DFT results

[GGA-PBEsol] OH-terminated amorphous SiO₂ (4.1 OH nm⁻²), band of the torsion of OH bonded to Si (mixed with the motion of the slab's own bonds; skeletal bend at Si bonded to four O; one mode per cell) at the reacting site after the step O-H* + SiMe3(NEt2) → O-SiMe2(NEt2)* + CH4, 1.5 nm² surface cell (remark: not checked against measurements; one small patch, and a learned potential made the glass; the product may have lower forms; less sure, as it couples to atoms that were held): IR band intensity per simulation cell (electric field along the surface normal) = 3.4 km/mol
[HSE] GaP, gold atom occupying a gallium lattice site (Au(Ga)), charge +1, spin 3/2, about Td symmetry, nucleus: Ga with 4 P at 2.35 to 2.37 Å, 3.85 Å from the atom with the most spin, mean of 12 alike (remark: the ground state is unsure; the isotropic part lacks core polarization): ⁶⁹Ga isotropic hyperfine coupling = -8.89 MHz, axial hyperfine coupling constant b of ⁶⁹Ga (with A∥ = a + 2b) = 1.83 MHz
[r²SCAN] an O vacancy with added 2 F near the interface of amorphous HfO2 on amorphous SiO2, 5.5 Å into the amorphous HfO2 from interface 1 (remark: one site in one model; a lower structure may be missing; not checked against measurements): energy change on passivation, atoms exchanged with F₂ molecules, Fermi level at midgap of amorphous HfO₂ (negative if exothermic) = -9.02 eV, passivation energy from 2 HF with H₂ as by-product, negative when exothermic, Fermi level mid-gap in amorphous HfO₂ = -3.38 eV
[r²SCAN] amorphous ternary oxide containing indium and gallium in a mole ratio of 1 to 2, Ga atom (bonded to 5 O at 1.83 to 2.11 Å), melt-quench model no. 6, without defects (remark: such values missed their lab check; a learned potential made the glass): ⁷¹Ga QCC (C_Q) = -26.0 MHz, quadrupole asymmetry parameter η = 0.68
[RPBE] a single Ni adatom on Pt(111) under 1.5% of biaxial tension (remark: not checked against measurements): lowest-barrier direction's hop activation energy = 0.215 eV
[r2SCAN+rVV10] hydroxylated (0001) surface of α-Al₂O₃ at a bridging OH coverage of 15.3 nm⁻², band of the rock of CH2 bonded to C and Si (mixed with the rock of CH3 bonded to C; rock of CH2 bonded to two C; the higher in wavenumber of 2 such; one mode per cell) at the reacting site after the step O-H* + Si(nPr)Cl3 → O-Si(nPr)Cl2* + HCl, 1.4 nm² surface cell (remark: the product may have lower forms): relative contribution of the named vibration to the band = 27 %
[r2SCAN ΔSCF on HSE06 geometries] Si₃N₄/Al₀.₂₅Ga₀.₇₅N (polar faces), Si atom (bonded to 4 N at 1.71 to 1.87 Å; 1.9 Å from the defect's centre; 1.2 Å into the amorphous Si3N4 from the interface at the N face (000-1) of Al0.25Ga0.75N) at an N dangling bond (backed by two Ga and one Al) (charge -1; 0.7 Å into the Al0.25Ga0.75N from the interface at the N face (000-1) of Al0.25Ga0.75N) in a stack (remark: atoms' shifts narrowly missed their lab check; one small model of the interface; the defect has rebonded away from its first site; the frozen core made Si's shifts 12% too large in test molecules): Si 2p core-level shift (CLS) referenced to the same atom in the defect-free cell = -0.45 eV
[DD-RSH-CAM] ZnSe, bismuth atom occupying a zinc lattice site (Bi(Zn)): closest bismuth–selenium distance, charge state +2 = 2.69 angstrom, off-center distance of the Bi dopant, charge state +2 = 0.03 angstrom, closest bismuth–selenium distance, charge state +1 = 2.74 angstrom, off-center distance of the Bi dopant, charge state +1 = 0.14 angstrom, closest bismuth–selenium distance, charge state 0 = 2.74 angstrom, off-center distance of the Bi dopant, charge state 0 = 0.88 angstrom
[HSE] Si, indium–tin defect pair (In(Si)–Sn(Si)), net spin moment: 1 μB for charge 0, 0 μB for charge -1 (remark: the pair isn't bound at some charges; from an extrapolated curve; such barriers missed their lab check, and real ones can be far lower): ΔEb for electron capture, q = 0 (classical, from potential energy curves along the configuration coordinate) = 0.52 eV, classical hole capture barrier at charge -1 from the configuration coordinate diagram = 0.15 eV
[HSE06 (partly with r2SCAN force constants) + T-matrix] AlN, gold atom occupying an aluminum lattice site (Au(Al)), +1 charge state with 3 unpaired e⁻ (remark: not checked against measurements; the defect's scattering is probably a little low; a charged defect's resonance can depend on the cell's size; leaves out scattering by the defect's spin or reorientation; from a small supercell, whose images affect the defect strongly): ν_res, lowest resonant scattering frequency of phonons, sharp or broad, from phase shifts = 2.4 THz
[PBEsol ΔSCF on r2SCAN+rVV10 geometries] bare W(110), C atom (in CF; bonded to F, and to 4 W of the surface) of reacted CF2 (split into CF (on W) and F (on W)), coverage 0.88 per nm² (remark: not checked against measurements; other products may be lower): XPS chemical shift of C 1s vs. C bonded to 2 F in CF₂(g) (adsorbate-free surface work function added) = -8.38 eV
[DD-PBE0 on HSE06 geometries] GaN, ruthenium atom occupying a gallium lattice site (Ru(Ga)), charge +2, spin 1/2, about Cs symmetry, nucleus: Ru with 4 N at 1.88 to 1.93 Å, part of the defect and with the most spin: spin-up minus spin-down electron count in the atom's Voronoi cell = 0.628 electrons
[r²SCAN] HfO₂/GaAs(110) with Ga_As near the interface, depth 5.2 Å into GaAs from interface 1 (top GaAs(110)/HfO₂ interface), bonded to 4 Ga (remark: one site in one model; shallow levels aren't counted): preferred charge state in the p-type limit (Fermi level at the GaAs VBM) = 0.00 e, q(EF = E_CBM), GaAs = -2 e
[r2SCAN ΔSCF on r2SCAN+rVV10 geometries] clean rutile SnO₂(110) surface, F atom (in C5HF6O2; bonded to C; one of 6 alike) of reacted hexafluoroacetylacetone (enol) (split into C5HF6O2 (on Sn) and H (on O)), surface coverage 0.78 nm⁻² (remark: its lab check passed, but had no case like this; other products may be lower): F 1s binding energy (referenced to the vacuum level of the adsorbate-free surface, calibrated to one measured line) = 693.73 eV
[r2SCAN+rVV10] short-circuited Ru(0001)/ZrO₂(111)/Ru(0001) capacitor with a polar Pca2_1 film, 6 cation planes thick, hcp Ru strained to fit the film, abrupt single-domain model, polarization counted from cubic fluorite, with 1 O added for each outermost cation at its top interface, polarized toward the top interface, at the interface that the polarization points away from (remark: not checked against measurements): areal density of O(film)–Ru(electrode) contacts = 10.9 per nm², closest O(film)···Ru(electrode) contact = 1.98 angstrom, average O–Ru contact length (O in the film, Ru in the electrode) = 2.17 angstrom, areal density of Zr(film)–Ru(electrode) contacts = 30.6 per nm², closest Zr(film)···Ru(electrode) contact = 2.97 angstrom, average Zr–Ru contact length (Zr in the film, Ru in the electrode) = 3.42 angstrom
[r²SCAN] Ta₂C (P3̄m1, No. 164), solute Cd atoms, chemical-potential range limited by precipitation of the pure elements or by vacancies forming spontaneously, without other compounds as competing phases (remark: this method missed its lab check): equilibrium activation energy Q for diffusion via Ta vacancies in the Ta-rich limit, measured from its lowest-energy site = 8.37 eV, equilibrium activation energy for diffusion by the Ta vacancy mechanism, relative to its most stable site (C-rich limit) = 7.27 eV
[r2SCAN+rVV10] hydroxylated wurtzite ZnO(0001) surface with 5.6 OH per nm² in bridge sites, F atom (bonded to B, and to Zn of the surface; one of 2 alike) of intact adsorbed BF3, surface coverage 0.92 nm⁻² (remark: the slab has an unscreened polarization field; a bond of the surface opens): interatomic distance between bonded F and B atoms = 1.44 angstrom, d(F–Zn_surf) = 2.18 angstrom, height above the topmost non-hydrogen atom of the adsorbate-free surface = 0.8 angstrom
[r²SCAN] amorphous ternary oxide containing indium and zinc in a mole ratio of 1 to 3, In atom (bonded to 5 O; to 6 O without the defect; 2.69 Å from the defect) at an O vacancy holding one H (charge +1; as H on metal; the missing O was bonded to 3 In and 1 Zn; nearest metals In at 2.0 Å, In at 2.3 Å, Zn at 2.6 Å, In at 2.7 Å and In at 3.6 Å) (remark: such values missed their lab check, which had only other elements; a learned potential made the glass): indium-115 quadrupolar coupling C_Q = 209 MHz, quadrupole asymmetry parameter η = 0.72
[rev-vdW-DF2] sublimation Fe2(C4H14NSi2)4(s) → Fe2(C4H14NSi2)4(g) (C4H14NSi2 has SMILES C[SiH](C)[N-][SiH](C)C), molecular solid crystallizing in P1̄, primitive cell containing 1 formula unit (remark: this method missed its lab check on differences between like compounds; probably too high, as the crystal has no thermal expansion or disorder; the crystal's bond lengths may be wrong, to judge by measurements): entropy change from crystal to vapour at 298 K and a pressure of 1 bar = 282 J/(mol K)
[rev-vdW-DF2] surface reaction SiN(CH₃)₂_ads → N(CH₃)₂_ads + Si_ads on CoSi₂(110) terminated by both Co and Si atoms (remark: not checked against measurements): ΔE_rxn (species adsorbed separately) = 0.08 eV
[r²SCAN] amorphous ternary oxide containing gallium and zinc in a mole ratio of 5 to 1, O atom (bonded to 4 Ga; 3.04 Å from the defect) at an O vacancy holding one H (charge -1; as H on metal; the missing O was bonded to 2 Ga and 1 Zn; nearest metals Ga at 1.4 Å, Ga at 1.8 Å, Zn at 2.8 Å, Ga at 3.2 Å and Ga at 3.3 Å) (remark: such values missed their lab check; a learned potential made the glass; metals trap two of the electrons): oxygen-17 quadrupolar coupling C_Q = 2.39 MHz, quadrupole asymmetry parameter η = 0.49
[HSE] N DB with three Ga back bonds near the HfO₂/(0001) GaN interface, 1.2 Å into the GaN from interface 2, the N face, (000-1), of GaN against HfO2, total charge 0, reaction: N• + H2 → N-H + H (remark: one path at one site in one model; the released atom ends up bonded, not free; the products have a lower arrangement; not checked against measurements): ETS − EFS = 2.49 eV, reaction energy ΔEr (EFS − EIS) = -2.27 eV
[HSE] single oxygen vacancy near the interface between (100)-oriented orthorhombic Hf₀.₅Zr₀.₅O₂ and the amorphous Al₂O₃ beneath it, within a-Al₂O₃, 1.3 Å beyond interface 1, first shell of 3 Al (remark: one site in one model): total spin magnetization in charge state +1 = 1 Bohr magnetons, smallest Al-Al interatomic distance across the vacant site (charge state +1) = 3.39 angstrom, largest atomic Hirshfeld spin population, on Al, charge state +1 = 0.47 Bohr magnetons
[LAK on r2SCAN geometries] cubic ZnS (F-43m) with Cl on 3.12% of the S sites (8.0×10²⁰ cm⁻³), periodic array of neutral dopants, at the undoped r2SCAN lattice, no spin-orbit coupling (remark: not checked against measurements): v_doped/v_undoped (band velocity at the Fermi surface, supercell folding corrected) = 0.95, spectral weight of the unfolded band at the Fermi surface = 88 %, Cl-projected weight of the band at EF = 4.2 %, contribution of the replaced host atom to the band at the Fermi surface before doping = 1.7 %